[HSE] PtNi6Zn2 (C2/m), (100) facet, thickness t = 11.3 Å: density of states within about 0.2 eV of the Fermi level = 0.242 states/eV per atom, spin polarisation near the Fermi level = -10.62 %, largest spin moment on one atom = 0.978 μB
[HSE] V2CoNi2Si4 (I4mm), (100) surface, 5.7 Å film: density of states within about 0.2 eV of the Fermi level = 0.287 states/eV per atom